Calculated properties

| formula | space group | system | functional | remark | energy relative to the unstrained cell [meV/atom] |
|---|---|---|---|---|---|
| YLuAl2O6 | P-3m1 | -3.6% biaxial strain in the (0001) plane, other dimensions held | DFT (PBEsol) | doubtful | 42.72 |